Computed values

* CaPb2Te3 [Immm], +0.5% uniaxial strain along [010]: hybrid DFT (HSE06) calculated lowest direct band-gap energy E_dir 1.907 eV
* Br5ClGeTl2 [I4mm]: DFT (LDA) (remark: doubtful: it includes the strain energy of another functional's geometry) ΔHf -0.89 eV per atom
* As2Ba3S8 [P-3m1], +1.5% biaxial strain in the (0001) plane, other dimensions held: DFT (r2SCAN) threshold energy for strong absorption (10 per micrometer) 3.388 eV, reflectance R at λ = 589 nm 18.54 %, refractive index at 589 nm 2.512, extinction coefficient κ (λ = 589 nm) 0.024, refractive index at 193 nm 2.319, extinction coefficient κ (λ = 193 nm) 1.639
* PtRh3Y4 [P4/mmm], +3% biaxial strain in the (110) plane, other dimensions held: DFT (PBEsol) DOS near EF (about ±0.2 eV) 0.524 states/eV per atom, mean biaxial stress (tension positive) 7.115 GPa